a dielectric-dependent hybrid + spin-orbit coupling gives β-Ga2O3/β-Al1.5Ga0.5O3 on β-Al0.5Ga1.5O3(001) (remark: this method failed a lab check: barrier for holes) a valence band offset (β-Ga2O3 relative to β-Al1.5Ga0.5O3) of 0.286 eV.
a dielectric-dependent hybrid + spin-orbit coupling predicts that the interface of NaTaxSb1−xO3 (x = 0.25) with PbTixGe1−xO3 (x = 0.5), strained to NdGaO3 (001) has a valence band offset (NaTa0.25Sb0.75O3 relative to PbTi0.5Ge0.5O3) of -1.84 eV, a computed band gap of NaTa0.25Sb0.75O3 of 4.58 eV and a computed band gap of PbTi0.5Ge0.5O3 of 3.32 eV.